DFT-PBE gives the (11-20) surface of NiSnAs2 (space group R3m) (8.0 Å film) a vacuum work function of 4.32 eV. PBEsol+D3 gives MgZn4S5 (space group I-4) (remark: doubtful: it includes the strain energy of another functional's geometry) an enthalpy of formation of -0.93 eV per atom. DFT (r2SCAN) predicts that a neutral As self-interstitial (As_i) in Al4AsP3 (space group P-43m) (32-atom cell) has a max. atomic spin moment ms of 0.190 μ_B. PW91 predicts that Ti2AuCu (space group P4mm) (remark: doubtful: it includes the strain energy of another functional's geometry) has an enthalpy of formation of -0.29 eV per atom. r2SCAN+rVV10 gives a neutral Te self-interstitial (Te_i) in Nb5Te4 (space group I4/m) (27-atom cell) a density of electronic states g(E) within roughly 0.4 eV on either side of the Fermi level of 0.579 states/eV per atom. DFT-PBEsol predicts that a neutral missing Sc atom (VSc) in ScZrCu2 (space group P4/mmm) (32-atom cell) has a mean radial displacement of the defect's first coordination shell (positive outward) of 0.130 angstrom and a greatest distance moved by any host atom of 0.164 angstrom. DFT-PBEsol predicts that a neutral Mg-on-Zn antisite in Mg3Zn2O5 (space group C2/m) (30-atom cell, from the pure elements) has a defect formation energy of -2.88 eV. DFT-PBE gives In2GaAlAsN3 (space group Pm) a mean shortest distance from N to any other atom of 1.948 angstrom and a mean shortest distance from As to any other atom of 2.396 angstrom. RPBE gives a (1 0 0)-oriented surface of rutile TiO2 (space group P42/mnm) (6.9 Å film) (remark: doubtful: it includes the strain energy of another functional's geometry) a surface energy per unit area of 0.46 J/m2. Experimentally, TiO2 (rutile, P42/mnm) has a mean surface energy of 2.2 J/m² (anhydrous surface). DFT-PBEsol predicts that a neutral Cu antisite on the Pt site (CuPt) in PtCu3 (space group Pm-3m) (32-atom cell) has a density of electronic states g(E) within roughly 0.4 eV on either side of the Fermi level of 0.366 states/eV per atom. DFT (LDA) gives a (1 0 0)-oriented surface of CaNi2Si2 (space group I4/mmm) (8.0 Å film) a vacuum work function of 4.20 eV. MACE-MPA-0 (machine-learned potential) gives Ti on the Y site (TiY) in NaYF4 (space group R-3m) (1 in 4) an energy of substitution of 3.40 eV. PET-OMat-S (machine-learned potential) gives N substituting for S (site 1 of 5) in Hf2Sn2Se3S5 (space group P1) (1 in 10) (remark: doubtful: it includes the strain energy of another functional's geometry) an energy of substitution of 1.36 eV. GFN1-xTB (tight binding) gives Sb on the Se site (SbSe) (site 2 of 3) in Mo2SSe3 (space group P3m1) (1 in 12) a calculated largest eigenvalue gap in the neighborhood of the Fermi level of 0.726 eV and a calculated electronic gap between occupied and empty levels of 0.000 eV. DFT-PBEsol predicts that Pb on the Ti site (PbTi) (next to 1 C and 5 N) in Hf2Ti6CN7 (space group I4/mmm) (1 in 12) has an energy of substitution of 8.63 eV. DFT (r2SCAN) predicts that a neutral Ir vacancy in TiIrO4 (space group P-421m) (24-atom cell) has a density of electronic states g(E) within roughly 0.4 eV on either side of the Fermi level of 0.455 states/eV per atom. PET-OMat-S (machine-learned potential) predicts that a (11-20)-oriented surface of Hg2Zn3S5 (space group R3m) (3.9 Å film) has a surface energy per unit area of 0.17 J/m2. PBE+rVV10L gives a 2D slab of NbWS4 (space group Cm) (2 layers) a calculated band gap of 0.00 eV. DFT (LDA) predicts that a 2D slab of Mn2SbPSe6 (space group R3) (2 layers) (remark: doubtful) has a vacuum work function of 5.13 eV. HSE06@PBE predicts that a 2D slab of epsilon-GaTe (space group P-6m2) (2 layers) has an ionisation energy of 5.19 eV. As measured, GaTe (C2/m) has an ionisation energy of 4.95 eV. DFT (r2SCAN) gives the (110) surface of zinc-blende SiGe (space group F-43m) (17.8 Å film, hydrogen-capped) an ionisation energy of 4.53 eV. DFT (LDA) predicts that Au on the Cd site (AuCd) in MgCdZnO3 (space group P21/m) (1 in 4) (remark: doubtful: it includes the strain energy of another functional's geometry) has an energy of substitution of 3.37 eV. PET-MAD-S 1.6 (machine-learned potential) predicts that HfTiSi4 (space group Amm2) has a bulk modulus K of 130 GPa. LDA (VWN) gives a (1 0 0)-oriented surface of MgPb (space group Pmma) (16.0 Å film) (remark: doubtful: the cells may differ in a second way, such as a distortion that only some of them made, so their differences needn't come from the stated change) a density of electronic states g(E) within roughly 0.2 eV on either side of the Fermi level of 0.405 states/eV per atom.